DFT results

CWZr (P3m1, no. 156)
functional: LDA
remark: doubtful: it includes the strain energy of another functional's geometry
formation energy: -0.4 eV/atom

GaO$_3$Y (R3c, no. 161)
functional: GGA-PBEsol
remark: doubtful: it includes the strain energy of another functional's geometry
formation energy: -2.9 eV/atom